Computed values

amorphous In-Ga-Zn oxide (In:Ga:Zn = 1:3:2), O atom (bonded to 3 Ga at 1.88 to 1.90 Å), defect-free, quenched sample 1
functional: r2SCAN with semicore states
remark: such values missed their lab check; a learned potential made the glass
quadrupole coupling C_Q of ¹⁷O: 6.48 MHz

amorphous In-Ga oxide (In:Ga = 1:5), O atom (bonded to 3 Ga; 3.88 Å from the defect) at interstitial H (charge -1; as H on metal; nearest metals Ga at 1.6 Å, Ga at 2.0 Å, Ga at 2.4 Å, In at 3.1 Å and Ga at 3.2 Å)
functional: LAK on r2SCAN geometries
remark: such values missed their lab check; a learned potential made the glass; usually not the lowest form at this charge
quadrupole coupling C_Q of ¹⁷O: 3.44 MHz

a-InGaZnO4 obtained at a quenching rate of 270 K ps⁻¹, O atom (bonded to 2 In and 2 Zn; to 3 In and 1 Zn without the defect; 3.44 Å from the defect) at interstitial H (charge +1; as a hydroxyl; nearest metals Zn at 2.6 Å, Zn at 2.6 Å, Zn at 2.7 Å, In at 2.9 Å and Ga at 3.1 Å)
functional: HSE06 on r2SCAN geometries
remark: such values missed their lab check; a learned potential made the glass
quadrupole coupling C_Q of ¹⁷O: -1.95 MHz

amorphous oxide with a metal composition of In:Ga:Zn = 4:1:1, O atom (bonded to 3 In and 1 Ga; 3.51 Å from the defect) at an O vacancy (charge +2; the missing O was bonded to 3 In and 1 Zn; nearest metals In at 2.3 Å, In at 2.4 Å, In at 2.4 Å, Zn at 2.7 Å and Ga at 3.6 Å)
functional: LAK on r2SCAN geometries
remark: such values missed their lab check; a learned potential made the glass; includes a lasting rearrangement of the glass; the sign means little, as η is near 1
quadrupole coupling C_Q of ¹⁷O: -2.09 MHz

amorphous oxide with a metal composition of In:Ga:Zn = 4:2:3, O atom (bonded to 1 In, 1 Ga and 1 Zn; 3.19 Å from the defect) at an O vacancy (charge 0; the missing O was bonded to 3 In and 1 Zn; nearest metals In at 1.9 Å, In at 2.2 Å, Zn at 2.3 Å, In at 2.3 Å and Zn at 3.2 Å)
functional: HSE06 on r2SCAN geometries
remark: such values missed their lab check; a learned potential made the glass; it may ionize in a larger cell
quadrupole coupling C_Q of ¹⁷O: 5.41 MHz

amorphous oxide with a metal composition of In:Ga:Zn = 2:1:2, O atom (bonded to 2 In and 2 Zn; 3.17 Å from the defect) at an O vacancy (charge 0; the missing O was bonded to 1 In, 1 Ga and 1 Zn; nearest metals Ga at 1.5 Å, Zn at 1.6 Å, In at 2.2 Å, Zn at 3.3 Å and Zn at 3.4 Å)
functional: HSE06 on r2SCAN geometries
remark: such values missed their lab check; a learned potential made the glass
quadrupole coupling C_Q of ¹⁷O: 1.83 MHz

amorphous oxide with a metal composition of In:Ga:Zn = 3:1:1, O atom (bonded to 3 In at 2.08 to 2.16 Å), pristine, quenched model 3
functional: LAK on r2SCAN geometries
remark: such values missed their lab check; a learned potential made the glass
quadrupole coupling C_Q of ¹⁷O: 4.74 MHz

amorphous In-Ga-Zn oxide (In:Ga:Zn = 10:1:1), O atom (neighbours In at 2.15 Å (which has 6 O), In at 2.22 Å (6 O), In at 2.26 Å (6 O), In at 2.34 Å (5 O); 3.87 Å from the defect) at an O vacancy (charge +2; the missing O was bonded to 3 In and 1 Zn; nearest metals In at 2.5 Å, In at 2.5 Å, In at 2.6 Å, Zn at 2.7 Å and In at 3.3 Å)
functional: r²SCAN
remark: such values missed their lab check; a learned potential made the glass
quadrupole coupling C_Q of ¹⁷O: -1.39 MHz
field-gradient asymmetry η: 0.64

amorphous oxide with a metal composition of In:Ga:Zn = 3:1:2, O atom (bonded to 3 In and 1 Ga; 3.26 Å from the defect) at interstitial H (charge -1; as a hydroxyl; nearest metals In at 2.6 Å, In at 2.7 Å, In at 3.0 Å, In at 3.0 Å and In at 3.1 Å)
functional: HSE06 on r2SCAN geometries
remark: such values missed their lab check; a learned potential made the glass; the structure isn't a minimum in HSE06; it may ionize in a larger cell; metals trap two of the electrons, and in HSE06 such forms are almost never as stable as charge +1; includes a lasting rearrangement of the glass
quadrupole coupling C_Q of ¹⁷O: 3.48 MHz

amorphous In-Ga-Zn oxide (In:Ga:Zn = 5:1:6), O atom (bonded to 2 In and 2 Zn at 1.95 to 2.40 Å), defect-free, quenched sample 1
functional: r2SCAN with semicore states
remark: such values missed their lab check; a learned potential made the glass
quadrupole coupling C_Q of ¹⁷O: 4.18 MHz

amorphous In2O3, O atom (bonded to 4 In at 2.08 to 2.26 Å), pristine, quenched model 1
functional: LAK on r2SCAN geometries
remark: such values missed their lab check; a learned potential made the glass
quadrupole coupling C_Q of ¹⁷O: 1.83 MHz

a-InGaO (In:Ga = 2:1), O atom (bonded to 2 In and 2 Ga at 1.89 to 2.47 Å), pristine, quenched model 1
functional: HSE06 on r2SCAN geometries
remark: such values missed their lab check; a learned potential made the glass; the sign means little, as η is near 1
quadrupole coupling C_Q of ¹⁷O: -2.40 MHz

a-InGaO (In:Ga = 1:1), O atom (bonded to 2 In and 1 Ga; 2.74 Å from the defect) at an O vacancy holding one H (charge +1; as H on metal; the missing O was bonded to 2 In and 1 Ga; nearest metals Ga at 1.7 Å, In at 2.1 Å, In at 2.8 Å, Ga at 3.1 Å and Ga at 3.2 Å)
functional: LAK on r2SCAN geometries
remark: such values missed their lab check; a learned potential made the glass
quadrupole coupling C_Q of ¹⁷O: 4.62 MHz

a-GaZnO (Ga:Zn = 5:1), O atom (bonded to 3 Ga at 1.79 to 2.22 Å), pristine, quenched model 1
functional: r2SCAN with semicore states
remark: such values missed their lab check; a learned potential made the glass
quadrupole coupling C_Q of ¹⁷O: -5.44 MHz

amorphous oxide with a metal composition of In:Ga:Zn = 2:1:3, O atom (bonded to 2 Ga and 2 Zn; to 1 Ga and 2 Zn without the defect; 2.65 Å from the defect) at interstitial H (charge -1; as H on metal; nearest metals Ga at 1.6 Å, Ga at 2.0 Å, Zn at 2.6 Å, Zn at 3.1 Å and In at 3.3 Å)
functional: HSE06 on r2SCAN geometries
remark: such values missed their lab check; a learned potential made the glass; usually not the lowest form at this charge
quadrupole coupling C_Q of ¹⁷O: 3.48 MHz

amorphous oxide with a metal composition of In:Ga:Zn = 1:1:2, O atom (bonded to 2 In, 1 Ga and 1 Zn; 3.72 Å from the defect) at an O vacancy (charge 0; the missing O was bonded to 1 In, 1 Ga and 2 Zn; nearest metals Zn at 1.8 Å, Ga at 2.1 Å, In at 2.5 Å, Zn at 2.6 Å and Zn at 2.9 Å)
functional: LAK on r2SCAN geometries
remark: such values missed their lab check; a learned potential made the glass; the sign means little, as η is near 1
quadrupole coupling C_Q of ¹⁷O: -2.45 MHz